Simulation summary

According to DFT-PBE, Al₂O₆TiY (space group Imm2) has a formation energy of -2.97 eV/atom.
At the PBE+D3 level, Ga4AsPSb2 (space group Pm) (remark: doubtful: the cell isn't fully relaxed) shows a lowest optical phonon at the zone centre (negative if imaginary) of -105.8 cm⁻¹.